Li2HgP4O12 (space group P21/c, No. 14) by r²SCAN → average Bader volume of Li 3.3 Å^3, average Bader volume of Hg 18.4 Å^3, average Bader volume of P 2.9 Å^3, average Bader volume of O 15.9 Å^3
Sr2Ru2Ge2N (space group C2/m, No. 12) by r²SCAN → average Bader volume of Sr 18.7 Å^3, average Bader volume of Ru 20.4 Å^3, average Bader volume of Ge 24.7 Å^3, average Bader volume of N 13.4 Å^3
ScNiRhGa (space group F-43m, No. 216) by r²SCAN → average Bader volume of Sc 9.5 Å^3, average Bader volume of Ni 14.4 Å^3, average Bader volume of Rh 19.4 Å^3, average Bader volume of Ga 13.8 Å^3
lanthanum pentaphosphide (space group P21/m, No. 11) by r²SCAN → average Bader volume of La 22.0 Å^3, average Bader volume of P 22.2 Å^3
Ta2Co5AlB2 (space group P4/mbm, No. 127) by r²SCAN → average Bader volume of Ta 12.8 Å^3, average Bader volume of Co 12.4 Å^3, average Bader volume of Al 5.7 Å^3, average Bader volume of B 7.8 Å^3
PbMg(SO4)2 (space group C2/m, No. 12) by r²SCAN → average Bader volume of Pb 21.8 Å^3, average Bader volume of Mg 4.6 Å^3, average Bader volume of S 3.5 Å^3, average Bader volume of O 15.5 Å^3
Ni2(O3)(SO4) (space group Pmn21, No. 31) by r²SCAN+U → average Bader volume of Ni 9.7 Å^3, average Bader volume of S 3.3 Å^3, average Bader volume of O 11.5 Å^3
Ga4As3P (space group P-43m) by r²SCAN → average Bader volume of Ga 16.2 Å^3, average Bader volume of As 28.4 Å^3, average Bader volume of P 26.8 Å^3
Ta2V3Sn (space group P63/mmc, No. 194) by r²SCAN → average Bader volume of Ta 18.1 Å^3, average Bader volume of V 13.0 Å^3, average Bader volume of Sn 20.8 Å^3
YMg9Cu2 (space group I41/amd, No. 141) by r²SCAN → average Bader volume of Y 23.3 Å^3, average Bader volume of Mg 11.6 Å^3, average Bader volume of Cu 53.0 Å^3
Ca2Ir3ZnSi4 (space group P-4m2) by r²SCAN → average Bader volume of Ca 12.6 Å^3, average Bader volume of Ir 26.0 Å^3, average Bader volume of Zn 13.7 Å^3, average Bader volume of Si 13.0 Å^3
TaRuGa (space group P-62m, No. 189) by r²SCAN → average Bader volume of Ta 14.1 Å^3, average Bader volume of Ru 18.5 Å^3, average Bader volume of Ga 13.6 Å^3
La4FeGa3O12 (space group P-1) by r²SCAN+U → average Bader volume of La 17.3 Å^3, average Bader volume of Fe 7.2 Å^3, average Bader volume of Ga 6.7 Å^3, average Bader volume of O 11.8 Å^3
LaMgNiSn2 (space group P4/nmm, No. 129) by r²SCAN → average Bader volume of La 24.1 Å^3, average Bader volume of Mg 8.0 Å^3, average Bader volume of Ni 16.8 Å^3, average Bader volume of Sn 33.5 Å^3
MnGaSi (space group I4/mmm) by r²SCAN → average Bader volume of Mn 11.7 Å^3, average Bader volume of Ga 17.0 Å^3, average Bader volume of Si 10.8 Å^3
Au2Zn (space group I4/mmm, No. 139) by r²SCAN → average Bader volume of Au 18.9 Å^3, average Bader volume of Zn 10.9 Å^3
CaAgScTe3 (space group Cmcm) by r²SCAN+rVV10 → average Bader volume of Ag 21.1 Å^3, average Bader volume of Ca 15.2 Å^3, average Bader volume of Sc 12.2 Å^3, average Bader volume of Te 38.8 Å^3
Fe3Ge (space group I4/mmm) by r²SCAN → average Bader volume of Fe 11.3 Å^3, average Bader volume of Ge 14.8 Å^3
BaRhIrGe2 (space group I-4m2, No. 119) by r²SCAN → average Bader volume of Ba 26.0 Å^3, average Bader volume of Rh 19.2 Å^3, average Bader volume of Ir 22.4 Å^3, average Bader volume of Ge 19.6 Å^3
Mg2NiZn2 (space group Ibam, No. 72) by r²SCAN → average Bader volume of Mg 7.3 Å^3, average Bader volume of Ni 18.4 Å^3, average Bader volume of Zn 23.9 Å^3
Ba2Pd (space group P63mc, No. 186) by r²SCAN+rVV10 → average Bader volume of Ba 45.9 Å^3, average Bader volume of Pd 42.9 Å^3
Ti2V3Si4 (space group P21/c, No. 14) by r²SCAN → average Bader volume of Ti 10.4 Å^3, average Bader volume of V 10.5 Å^3, average Bader volume of Si 17.7 Å^3
LaYCo4P4 (space group P4/mmm) by r²SCAN → average Bader volume of La 20.7 Å^3, average Bader volume of Y 13.7 Å^3, average Bader volume of Co 11.4 Å^3, average Bader volume of P 17.1 Å^3
CaAu2Zn2 (space group I4/mmm, No. 139) by r²SCAN → average Bader volume of Ca 14.0 Å^3, average Bader volume of Au 27.6 Å^3, average Bader volume of Zn 15.1 Å^3
NaIn2PaBr8 (space group P2/m, No. 10) by r²SCAN+rVV10 → average Bader volume of Na 10.2 Å^3, average Bader volume of In 30.6 Å^3, average Bader volume of Pa 19.1 Å^3, average Bader volume of Br 41.5 Å^3
Cs2KTbCl6 (space group Fm-3m, No. 225) by r²SCAN+rVV10 → average Bader volume of Cs 42.6 Å^3, average Bader volume of K 18.7 Å^3, average Bader volume of Tb 15.1 Å^3, average Bader volume of Cl 36.6 Å^3
ordered W0.75Mo0.25Te2 (space group P-6m2, No. 187) by r²SCAN+rVV10 → average Bader volume of W 16.8 Å^3, average Bader volume of Mo 16.1 Å^3, average Bader volume of Te 30.2 Å^3
CsTlI4 (space group P21/c) by r²SCAN+rVV10 → average Bader volume of Cs 42.8 Å^3, average Bader volume of Tl 26.8 Å^3, average Bader volume of I 50.9 Å^3
NiIrGa2 (space group P4/mmm, No. 123) by r²SCAN → average Bader volume of Ni 12.1 Å^3, average Bader volume of Ir 18.0 Å^3, average Bader volume of Ga 10.8 Å^3
oP10-chromium tetraboride by r²SCAN → average Bader volume of Cr 7.7 Å^3, average Bader volume of B 7.2 Å^3
(C6H4S4)(C6O2I4) (space group P-1, No. 2) by r²SCAN+rVV10 → average Bader volume of C 10.0 Å^3, average Bader volume of H 5.3 Å^3, average Bader volume of O 16.6 Å^3, average Bader volume of S 23.5 Å^3, average Bader volume of I 41.4 Å^3
rhombohedral Cu9S5 by r²SCAN → average Bader volume of Cu 12.3 Å^3, average Bader volume of S 19.0 Å^3